{"formula": "4H-SiC", "case": "carbon-on-silicon antisite adjacent to the oxygen interstitial, in its lowest form at each charge", "xc": "r²SCAN", "remark": "not checked against measurements", "relaxation volume (charge 0) [Å³]": -0.5, "slope of the formation energy with tensile biaxial strain in the (001) plane (charge 0) [meV/%]": 207, "slope of the formation energy with tensile strain under uniaxial stress along [100] (charge 0, minimum over orientations) [meV/%]": 58, "slope of the formation energy with tensile strain under uniaxial stress along [100] (charge 0, maximum over orientations) [meV/%]": 119}